{"formula": "B-niobia", "case": "fluorine-on-oxygen substitution, on the 8f site with 2 Nb neighbours at a mean 1.94 Å", "xc": "DD-RSH-CAM", "remark": "this method missed its lab check on levels", "spectral width of the emission at T = 300 K (h⁺ capture, initial q = 0) [eV]": 0.73}
{"formula": "hexagonal Sn3Zr5Si", "sg": "P6_3/mcm", "case": "r2SCAN structure", "xc": "r²SCAN", "(ρ₀λ)_a, constant mean free path [×10⁻¹⁶ Ω m²]": 34.1, "ρλ along the c axis at constant λ [×10⁻¹⁶ Ω m²]": 14.4, "ρ·λ (constant-MFP model, with ρ taken as 3/Tr σ) [×10⁻¹⁶ Ω m²]": 23.4}
{"formula": "a-InZnO (In:Zn = 1:2)", "case": "In atom (neighbours O at 2.05, 2.12, 2.13, 2.15 and 2.17 Å; nearest metal Zn at 2.91 Å), defect-free, quenched sample 1", "xc": "r2SCAN ΔSCF", "remark": "not checked against measurements; a learned potential made the glass", "indium 3d core-level binding energy minus its mean value in the film without defects [eV]": -0.11}
{"formula": "Si(111) whose top-layer Si atoms each carry one H", "case": "etch step (*Si)3SiH + H2(g) → (*Si)2SiH2 + *SiH (H2 breaking the Si-Si back bond), 1.15 nm² cell", "xc": "transition-state theory on HSE06-D3(BJ)//r2SCAN+rVV10", "remark": "r2SCAN+rVV10 missed its lab check on barriers", "log10 of the reaction rate per free site (s⁻¹) from the gas at 1 Torr and 25 °C": -42.7, "log10 of the reaction rate per free site (s⁻¹) from the gas at 1 Torr and 250 °C": -22.5, "log10 of the reaction rate per free site (s⁻¹) from the gas at 1 Torr and 600 °C": -11.8}